Calculated properties

compound, space group, system, theory, remark, result
Mg3Ag7Ga2, I4/mmm, "neutral Mg vacancy (12-fold site), 24-atom cell", BLYP, -, electronic DOS in a window of about ±0.4 eV centered on the Fermi energy 0.286 states/eV per atom
SrRhO4, C2/c, -, PBEsol+DMFT, -, maximum long-time d-shell magnetic moment in the paramagnetic phase 0.513 μB; largest instantaneous d-shell magnetic moment 1.602 μB; mass enhancement factor 1.319
NbW2AlN4, P3m1, "(11-20) surface, 7.5 Å film", v2-sregTM, -, electronic DOS in a window of about ±0.2 eV centered on the Fermi energy 0.216 states/eV per atom
GaAlNAs, "Pmn2₁, No. 31", -, PET-MAD-S 1.6 (machine-learned potential), without LO-TO splitting, top zone-centre optical mode 622 cm-1
NbWAl₆, "C2/m, No. 12", "(010) surface plane, 3.9 Å thick film", PET-OMat-S (machine-learned potential), -, surface energy γ 1.79 J m⁻²
Rh2AsSb, P21/c, -, r²SCAN+SOC, -, electronic DOS in a window of about ±0.4 eV centered on the Fermi energy 0.449 states/eV per atom
Mo₂S₂SeTe, "P6̄m2, No. 187", "iodine dopant on a selenium site, 1 of 6 replaced", rVV10, -, substitution energy E_sub 1.33 eV
Ba2Ca7, P-31m, "(0001) surface, 9.7 Å film", r2SCAN, -, work function φ 2.86 eV